Calculated properties

ilmenite-type SnTiO3 in R-3 by r2SCANh -> calculated minimum direct energy gap 2.307 eV
rhombohedral FeBiO3, +2% biaxial strain in the (0001) plane by GGA-PBEsol -> net magnetic moment μ 0.00 μB per atom; vs measured: FeBiO3 (perovskite): saturation moment per atom = 0.01 μB (in a saturating field, 5 K, weak ferromagnetism of canted antiferromagnet, epitaxial film, SQUID magnetometry)
monoclinic CTe3S in Cm, no. 8 by DFT-LDA (remark: doubtful: it includes the strain energy of another functional's geometry) -> ΔH_f 0.69 eV/atom
cubic perovskite MoBaO3 in Pm-3m, no. 221, -1% biaxial strain in the (110) plane by vdW-DF-C09 -> atomic volume 12.9 A^3/atom